Simulation summary

[r2SCAN+U] Na2 Ni1 O4 Pb1 in C2/c, No. 15: G-modulus = 58 GPa, Young's modulus E = 146 GPa
[r2SCAN+D4] As1 Cu6 Se1 in P4mm, No. 99: G-modulus = 23 GPa, Young's modulus E = 60 GPa
[r2SCAN+U] calciotantite (CaTa4O11): G-modulus = 57 GPa, Young's modulus E = 155 GPa
[r2SCAN] Ba5Sn3 in I4/mcm: G-modulus = 15 GPa, Young's modulus E = 36 GPa